Calculated properties

[transition-state theory on r2SCAN+rVV10] amorphous Al2O3 surface bearing 7.2 OH groups per nm², reaction [C3H4F3S]* + MoO2Cl2 → Cl* + [C3H4F3S]MoO2Cl at a full inhibitor layer of CF3C2H4SH (bound by CF3C2H4SH + OH* → C3H4SF3* + H2O; 2.7 per nm²), cell footprint 1.11 nm², gas pressure set to 10 Pa (remark: not checked against measurements; no saddle was found; one patch of a glass that a learned potential made; the products lie above the transition state; the slab has a lower form; with estimated vibrations): log10(net TOF / s⁻¹) at 250 °C, without competing reactions = 4.2, log10(net TOF / s⁻¹) at 400 °C, without competing reactions = 4.2, log10(net TOF / s⁻¹) at 550 °C, without competing reactions = 4.1
[transition-state theory on optB88-vdW//r2SCAN+rVV10] clean (100)-oriented TiN surface, reaction RuCp2 → C10H9Ru* + H* (by C-H scission, on the surface's metal atoms; RuCp2 = bis(cyclopentadienyl)ruthenium) at a full inhibitor layer of acetic acid (bound by AcOH → C2H3O2* + ½ H2; 5.6 per nm²), cell footprint 1.78 nm², gas pressure set to 10 Pa (remark: not checked against measurements; from a constrained structure, not a true saddle; the final products' energy is unknown; with estimated vibrations): log10(net TOF / s⁻¹) at 150 °C, without competing reactions = -50.2, log10(net TOF / s⁻¹) at 250 °C, without competing reactions = -40.5, log10(net TOF / s⁻¹) at 350 °C, without competing reactions = -33.9
[transition-state theory on r2SCAN+rVV10] bare (0001) face of ruthenium, reaction MoCl5 → MoCl4* + Cl*, cell footprint 1.01 nm², gas pressure set to 10 Pa (remark: this method missed its lab check on sticking probabilities): log10(net TOF / s⁻¹) at 150 °C, without competing reactions = 4.2, log10(net TOF / s⁻¹) at 250 °C, without competing reactions = 4.1, log10(net TOF / s⁻¹) at 350 °C, without competing reactions = 4.1, log10(net TOF / s⁻¹) at 450 °C, without competing reactions = 4.1
[transition-state theory on optB88-vdW//r2SCAN+rVV10] amorphous HfO2 with 6.7 OH per nm², reaction [C4H9S]* + Hf(MeCp)2Me2 → Me* + [C4H9S]Hf(MeCp)2Me (Hf(MeCp)2Me2 = dimethylbis(methylcyclopentadienyl)hafnium) at a full inhibitor layer of butanethiol (bound by BuSH + OH* → C4H9S* + H2O; 3.3 per nm²), less one molecule per cell,, 1.19 nm² cell, gas at 10 Pa (remark: not checked against measurements; one patch of a glass that a learned potential made; with estimated vibrations): log10(net TOF / s⁻¹) at 150 °C, without competing reactions = -14.6, log10(net TOF / s⁻¹) at 250 °C, without competing reactions = -11.0, log10(net TOF / s⁻¹) at 350 °C, without competing reactions = -8.5
[transition-state theory on rev-vdW-DF2//r2SCAN+rVV10] bare (110) face of tungsten, reaction OctSH → C8H17S* + H* (OctSH = 1-octanethiol), cell footprint 1.48 nm², gas pressure set to 10 Pa (remark: this method missed its lab check on sticking probabilities; crowded by its periodic images; with estimated vibrations): log10(net TOF / s⁻¹) at 150 °C, without competing reactions = 4.3, log10(net TOF / s⁻¹) at 250 °C, without competing reactions = 4.3, log10(net TOF / s⁻¹) at 350 °C, without competing reactions = 4.2, log10(net TOF / s⁻¹) at 450 °C, without competing reactions = 4.2
[transition-state theory on r2SCAN+rVV10] α-cristobalite SiO2(101) with 4.9 NH2 per nm², reaction N-H* + SiMe3(NMe2) → N-SiMe3* + HNMe2 (SiMe3(NMe2) = (dimethylamino)trimethylsilane), 1.63 nm² cell, gas at 10 Pa (remark: this method missed its lab check on sticking probabilities; the slab has a lower form; the surface is metastable, as it has a lower form): log10(net TOF / s⁻¹) at 150 °C, without competing reactions = -11.2, log10(net TOF / s⁻¹) at 250 °C, without competing reactions = -9.5, log10(net TOF / s⁻¹) at 350 °C, without competing reactions = -8.4, log10(net TOF / s⁻¹) at 450 °C, without competing reactions = -7.6
[transition-state theory on r2SCAN+rVV10] bare (111) face of copper, reaction MoCl5 → MoCl4* + Cl* at a full inhibitor layer of butylphosphonic acid (bound by BuPO3H2 → PC4H10O3* + ½ H2; 5.4 per nm²), cell footprint 1.48 nm², gas pressure set to 10 Pa (remark: not checked against measurements; a higher saddle may lie on the way; a lower path may exist; from a constrained structure, not a true saddle; the adsorbed precursor is ionized, so this holds only at about one per cell; the inhibitors move aside, over an unknown barrier; the product can fall back, so it assumes a further step that takes 1 s; the top may be a constrained point on the way into the layer; with estimated vibrations): log10(net TOF / s⁻¹) at 250 °C, without competing reactions = -24.3, log10(net TOF / s⁻¹) at 400 °C, without competing reactions = -21.9, log10(net TOF / s⁻¹) at 550 °C, without competing reactions = -20.3
[transition-state theory on r2SCAN+rVV10] amorphous Si2N2O substrate exposing 1.7 NH2, 3.4 OH and 3.4 NH sites per square nanometer, reaction N-H* + SnCl4 → N-SnCl3* + HCl, cell footprint 1.18 nm², gas pressure set to 10 Pa (remark: this method missed its lab check on sticking probabilities; a higher saddle may lie on the way; an upper limit; its edge-sharing tetrahedra may be unusually reactive; one patch of a glass that a learned potential made; the slab has a lower form): log10(net TOF / s⁻¹) at 150 °C, without competing reactions = 1.2, log10(net TOF / s⁻¹) at 250 °C, without competing reactions = 2.2, log10(net TOF / s⁻¹) at 350 °C, without competing reactions = 2.2, log10(net TOF / s⁻¹) at 450 °C, without competing reactions = 2.0
[transition-state theory on HSE06-D3(BJ)//r2SCAN+rVV10] hydroxylated m-ZrO2(-111) surface (4.5 bridging OH/nm²), reaction Ru(tmm)(CO)3 → Ru(tmm)(CO)2* + CO (Ru(tmm)(CO)3 = tricarbonyl(trimethylenemethane)ruthenium) at a full inhibitor layer of aniline (bound by aniline + OH* → C6H6N* + H2O; 2.3 per nm²), cell footprint 1.33 nm², gas pressure set to 10 Pa (remark: not checked against measurements; other bonds change too; with estimated vibrations): log10(net TOF / s⁻¹) at 150 °C, without competing reactions = -17.0, log10(net TOF / s⁻¹) at 250 °C, without competing reactions = -13.9, log10(net TOF / s⁻¹) at 350 °C, without competing reactions = -11.8
[transition-state theory on HSE06-D3(BJ)//r2SCAN+rVV10] amorphous Ta2O5 surface bearing 4.7 OH groups per nm², reaction O-H* + Ru(EtCp)(dmpd) → O-Ru(EtCp)* + Hdmpd (Ru(EtCp)(dmpd) = (2,4-dimethylpentadienyl)(ethylcyclopentadienyl)ruthenium), cell footprint 1.27 nm², gas pressure set to 10 Pa (remark: r2SCAN+rVV10 missed its lab check on sticking probabilities; a lower path may exist; one patch of a glass that a learned potential made; the product can fall back, so it assumes a further step that takes 1 s; the saddle may be that of another motion; the slab has a lower form; with estimated vibrations): log10(net TOF / s⁻¹) at 150 °C, without competing reactions = -7.1, log10(net TOF / s⁻¹) at 250 °C, without competing reactions = -3.1, log10(net TOF / s⁻¹) at 350 °C, without competing reactions = -1.4, log10(net TOF / s⁻¹) at 450 °C, without competing reactions = -0.5
[transition-state theory on rev-vdW-DF2//r2SCAN+rVV10] NH2/NH3-terminated AlN(0001), with NH2 on 3/4 and NH3 on 1/4 of the topmost Al atoms, reaction N-H* + hexyne → N-(hexyne·H)* (hexyne = 3-hexyne), cell footprint 1.00 nm², gas pressure set to 10 Pa (remark: this method missed its lab check on sticking probabilities; a higher saddle may lie on the way; a lower path may exist; the polar slab has an unscreened field; the product can fall back, so it assumes a further step that takes 1 s): log10(net TOF / s⁻¹) at 150 °C, without competing reactions = -17.6, log10(net TOF / s⁻¹) at 250 °C, without competing reactions = -14.5, log10(net TOF / s⁻¹) at 350 °C, without competing reactions = -12.8, log10(net TOF / s⁻¹) at 450 °C, without competing reactions = -12.8
[transition-state theory on ωB97M-V//r2SCAN+rVV10] amorphous Si3N4, surface groups: 4.3 NH2/nm² + 4.3 NH/nm², reaction N-H* + Ru(EtCp)2 → N-Ru(EtCp)* + EtCpH (Ru(EtCp)2 = bis(ethylcyclopentadienyl)ruthenium) at a full inhibitor layer of acetic acid (bound by AcOH + NH2* → C2H3O2* + NH3; 4.3 per nm²), less one molecule per cell,, cell footprint 1.16 nm², gas pressure set to 10 Pa (remark: not checked against measurements; a spectator ligand has slipped on or left its metal; an unconfirmed saddle; its edge-sharing tetrahedra may be unusually reactive; one patch of a glass that a learned potential made; the separated products may be too high; the slab has a lower form; with estimated vibrations): log10(net TOF / s⁻¹) at 150 °C, without competing reactions = -30.5, log10(net TOF / s⁻¹) at 250 °C, without competing reactions = -25.0, log10(net TOF / s⁻¹) at 350 °C, without competing reactions = -21.2
[transition-state theory on optB88-vdW//r2SCAN+rVV10] bare (0001) face of cobalt, reaction [C6H5N]H* + CoCp2 → [C6H5N]Co(C5H5)* + CpH (CoCp2 = bis(cyclopentadienyl)cobalt) at a full inhibitor layer of aniline (bound by aniline → C6H6N* + ½ H2; 2.0 per nm²), cell footprint 1.47 nm², gas pressure set to 10 Pa (remark: not checked against measurements; a spectator ligand has slipped on or left its metal; its electronic state is in doubt; with estimated vibrations): log10(net TOF / s⁻¹) at 150 °C, without competing reactions = -8.9, log10(net TOF / s⁻¹) at 250 °C, without competing reactions = -7.1, log10(net TOF / s⁻¹) at 350 °C, without competing reactions = -6.2
[transition-state theory on rev-vdW-DF2//r2SCAN+rVV10] amorphous MoO3 with 4.1 × 10¹⁴ OH/cm² (model of Mo native oxide), reaction O-H* + Ru(C6H6)(chd) → O-Ru(C6H6)(chd·H)* (Ru(C6H6)(chd) = (benzene)(1,3-cyclohexadiene)ruthenium), cell footprint 1.46 nm², gas pressure set to 10 Pa (remark: this method missed its lab check on sticking probabilities; a lower path may exist; from a constrained structure, not a true saddle; its electronic state is in doubt; one patch of a glass that a learned potential made; the product can fall back, so it assumes a further step that takes 1 s; with estimated vibrations): log10(net TOF / s⁻¹) at 150 °C, without competing reactions = -4.8, log10(net TOF / s⁻¹) at 250 °C, without competing reactions = -3.3, log10(net TOF / s⁻¹) at 350 °C, without competing reactions = -4.2, log10(net TOF / s⁻¹) at 450 °C, without competing reactions = -5.7
[transition-state theory on rev-vdW-DF2//r2SCAN+rVV10] bare (110) face of molybdenum, reaction [C5H14NSi]* + Mo(NMe2)4 → NMe2* + [C5H14NSi]Mo(NMe2)3* (Mo(NMe2)4 = tetrakis(dimethylamido)molybdenum) at a full inhibitor layer of (dimethylamino)trimethylsilane (bound by SiMe3(NMe2) → SiC5H14N* + ½ H2; 2.0 per nm²), cell footprint 1.54 nm², gas pressure set to 10 Pa (remark: not checked against measurements; an unconfirmed saddle; the product can fall back, so it assumes a further step that takes 1 s; with estimated vibrations): log10(net TOF / s⁻¹) at 150 °C, without competing reactions = -23.7, log10(net TOF / s⁻¹) at 250 °C, without competing reactions = -22.5, log10(net TOF / s⁻¹) at 350 °C, without competing reactions = -21.6
[transition-state theory on r2SCAN+rVV10] amorphous TiO2 with 4.1 OH per nm², reaction O-H* + Ru(EtCp)2 → O-Ru(EtCp)* + EtCpH (Ru(EtCp)2 = bis(ethylcyclopentadienyl)ruthenium) at a full inhibitor layer of acetylacetone (enol) (bound by Hacac + OH* → C5H7O2* + H2O; 2.0 per nm²), 1.46 nm² cell, gas at 10 Pa (remark: not checked against measurements; from a constrained structure, not a true saddle; one patch of a glass that a learned potential made; with estimated vibrations): log10(net TOF / s⁻¹) at 150 °C, without competing reactions = -26.7, log10(net TOF / s⁻¹) at 250 °C, without competing reactions = -21.9, log10(net TOF / s⁻¹) at 350 °C, without competing reactions = -18.6
[transition-state theory on optB88-vdW//r2SCAN+rVV10] pristine C54-TiSi2(001), reaction Ru(tmm)(CO)3 → Ru(tmm)(CO)2* + CO* (Ru(tmm)(CO)3 = tricarbonyl(trimethylenemethane)ruthenium) at a full inhibitor layer of (dimethylamino)trimethylsilane (bound by SiMe3(NMe2) → SiC3H9* + C2H6N*; 1.3 per nm²), cell footprint 1.57 nm², gas pressure set to 10 Pa (remark: not checked against measurements; from a constrained structure, not a true saddle; the inhibitors move aside, over an unknown barrier; the product can fall back, so it assumes a further step that takes 1 s; the slab has a lower form; with estimated vibrations): log10(net TOF / s⁻¹) at 150 °C, without competing reactions = -3.7, log10(net TOF / s⁻¹) at 250 °C, without competing reactions = -5.9, log10(net TOF / s⁻¹) at 350 °C, without competing reactions = -7.4